First-principles data

Calculations on CsLiZnS2 (I-4m2, tetragonal) with G0W0 from r2SCAN yield a least direct gap by G0W0 from r2SCAN of 4.54 eV and an excess of the least direct gap over the band gap by G0W0 from r2SCAN of 0.00 eV.
With PBE with spin-orbit coupling in second variation, we obtain for tetrataenite (FeNi) an orbital moment of the most magnetic atom in PBE of 0.048 μB.
With r2SCAN, we obtain for K2CSe3 (C2/c, monoclinic) a volume of 31 Å³ per atom.
With PBE, we obtain for CeIr2BeSi (P4/nmm, tetragonal) a volume of 16 Å³ per atom.
Calculations on Ta5Ni4Os3 (P4/mmm, tetragonal) with r2SCAN yield a density of 16.44 g/cm³, a cohesive energy of 7.21 eV/atom and a states at Fermi level of 0.66 per eV per atom.
With r2SCAN+rVV10, we obtain for CuBr2 (I-42d) an energy of formation of -0.3 eV per atom. Measurements on CuBr2 (C2/m) find a formation enthalpy of -34 kcal/mol (298 K).
Calculations on Ti4NbAl3 (I4/mmm, tetragonal) (spin-restricted) with r2SCAN yield a calculated band gap of 0.0 eV.
Calculations on LiRhBe (P4/nmm, tetragonal) with r2SCAN yield a bulk modulus of 58 GPa.
With r2SCAN, we obtain for calcium superoxide (Ca(O2)2) (C2, monoclinic) a density of 2.30 g/cm³, an energy above competing phases of 195 meV/atom and a cohesive energy of 3.80 eV/atom.
With r2SCAN+rVV10, we obtain for K2GeTeS2 (C2/m, monoclinic) (remark: the crystal is unstable) an energy given off on taking up O2 of 6.08 eV per molecule.
Calculations on Si2O3(OH)2 (Cmc21, orthorhombic) with r2SCAN+rVV10 yield a density of 2.08 g/cm³, an energy above competing phases of 44 meV/atom and a cohesive energy of 5.52 eV/atom. Experimentally, Si2O3(OH)2 (monoclinic, P2/c) has a density of 2060 kg/m³.
Calculations on HfMoO4(SeO3) (P3, trigonal) with r2SCAN yield a calculated least direct gap of 4.42 eV.